Calculated properties

* Zr2SSeTe2 (P3m1), at 0.5 GPa: rVV10 (remark: without LO-TO splitting) ω_max(Γ) 276 cm⁻¹
* SrCa3Pt (Pm-3m): DFT (PBEsol) intrinsic resistivity at 300 K 15.2 μΩ-cm
* VRuRhPt intermetallic (Pmmm): PET-OMat-S (machine-learned potential) Hill-averaged shear modulus GH 153.0 GPa, Hill Young's modulus EH 382.7 GPa, Poisson's ratio (Hill) 0.250, polycrystalline P-wave velocity 5.875 km s⁻¹, transverse elastic wave velocity in the polycrystal 3.391 km s⁻¹, Debye temperature from elastic constants 464.6 K
* Ba3As5PN8O6 (P1): hybrid DFT (HSE06) formation enthalpy -0.99 eV atom⁻¹